DFT results

- Al(100)/Pd₁₃Te₃(100) interface: r2SCAN+rVV10 work of separation 4.15 J/m², shortest distance across 2.46 Å, contact potential -0.313 eV
- MgCu₂(100)/SrF₂(111) interface: r2SCAN+rVV10 (remark: this method failed a lab check: work of separation) work of separation 0.669 J/m²
- tetragonal PbTiO₃(100)/GaAs(100) interface, coincidence cell 2: r2SCAN+rVV10 work of separation 1.25 J/m², shortest distance across 1.88 Å, interface dipole -0.431 eV
- Cu(111) coating on baddeleyite-type ZrO₂(111): r2SCAN+rVV10 (remark: this method failed a lab check: a work of adhesion's change between two substrates) work of separation 0.990 J/m², work of adhesion (at most twice the metal's surface energy) 0.994 J/m², contact angle 118 degrees [measured: Cu on ZrO2: work of adhesion 0.65 J/m² (liquid metal)]
- TiSi₂(111) (Fddd)/Mg(101̄1) interface, coincidence cell 4: r2SCAN+rVV10 work of separation 1.60 J/m², shortest distance across 2.55 Å, contact potential 0.703 eV
- Cd(0001) on ZrN(110) (rock salt structure): r2SCAN+rVV10 work of separation 1.98 J/m², work of adhesion (at most twice the metal's surface energy) 0.919 J/m², contact angle 0 degrees, spacing 2.49 Å
- YScO₃(100)/NaCl(110) interface: r2SCAN+rVV10 work of separation 0.929 J/m², shortest distance across 2.17 Å, interface dipole 0.836 eV
- Al(110)/Ru₅Si₃(110) interface: r2SCAN+rVV10 work of separation 4.25 J/m², shortest distance across 2.36 Å, contact potential -0.518 eV
- CoSi₂(111)/Ir₄Si₅(101̄) interface: r2SCAN+rVV10 work of separation 3.03 J/m², shortest distance across 2.22 Å, contact potential 0.601 eV
- Ag(111) coating on polar orthorhombic hafnia-type HfO₂(210): r2SCAN+rVV10 (remark: this method failed a lab check: a work of adhesion's change between two substrates) work of separation 0.880 J/m², work of adhesion (at most twice the metal's surface energy) 0.882 J/m², contact angle 107 degrees
- Al(100)/Cu₂CdSnS₄(001) interface: r2SCAN+rVV10 (remark: this method failed a lab check: work of separation) work of separation 0.980 J/m²
- ZnAl₂O₄(110)/ZnGa₂O₄(110) interface: r2SCAN+rVV10 work of separation 4.21 J/m², shortest distance across 1.92 Å, interface dipole 0.113 eV
- Cr₃C(010)/Ru(101̄0) interface, coincidence cell 3: r2SCAN+rVV10 work of separation 6.04 J/m², shortest distance across 2.28 Å, contact potential -0.491 eV
- TiAl₃(001)/GaSb(100) interface: r2SCAN+rVV10 (remark: this method failed a lab check: work of separation) work of separation 2.38 J/m²
- FeB(110)/PdCoO₂(011̄2) interface: r2SCAN+rVV10 work of separation 2.67 J/m², shortest distance across 1.41 Å, contact potential -0.224 eV
- Rh(100)/InGaO₃(112̄0) interface: r2SCAN+rVV10 (remark: this method failed a lab check: work of separation) work of separation 2.09 J/m²